First-principles data

Within DFT (r2SCAN), Cs2AgPtCl5 [P4/mmm, No. 123] is found to have a net magnetic moment μ of 0.00 μB per atom.

Within r2SCAN+rVV10, MnRh2Se4 [Cm, No. 8] is found to have a crystallographic density D_x of 7.39 g/cm3, an energy relative to the most stable decomposition products of 45 meV/atom and a crystal binding energy relative to isolated atoms of 4.30 eV per atom.

Within DFT (PBE), Rb4SnO4 [P-1, No. 2] is found to have a crystallographic density D_x of 4.09 g/cm3, an energy relative to the most stable decomposition products of -82 meV/atom and a crystal binding energy relative to isolated atoms of 3.54 eV per atom.

Within HSEsol, K2Cd3Te4 [C222, No. 21] is found to have a net magnetic moment μ of 0.00 μB per atom.

ordered K0.5Li0.5F [Cmce, No. 64] was studied in r2SCAN+rVV10, where its net magnetic moment μ equals 0.00 μB per atom.

Within an independent-particle absorption spectrum with spin-orbit coupling (PBE, with HSE06's shift), Li2SrSnS4 [I-42m] (gap: HSE06, wavelength: 589, thickness: 500) is found to have an Abbe number including spin–orbit coupling of 16.9.

Mg2H3(BH4) [C2, No. 5] was studied in DFT (r2SCAN), where its E_f equals -0.21 eV per atom.

Within r2SCAN+rVV10, Ca2ThTe4 [C2/m, No. 12] is found to have an E_f of -1.62 eV per atom.

ordered CsSn0.5Ge0.5F3 [Pm, No. 6] was studied in rev-vdW-DF2, where its E_f equals -2.59 eV per atom.

Within DFT (r2SCAN), Ti4MoAl4 [P2/m, No. 10] is found to have an atomic volume of 15.9 Å³/atom.

NiB2O4 [C2, No. 5] was studied in r2SCAN+U, where its E_f equals -2.21 eV per atom.

BaHfWO6 [P312, No. 149] was studied in DFT (r2SCAN), where its crystallographic density D_x equals 6.95 g/cm3, its energy relative to the most stable decomposition products equals 87 meV/atom and its crystal binding energy relative to isolated atoms equals 6.81 eV per atom.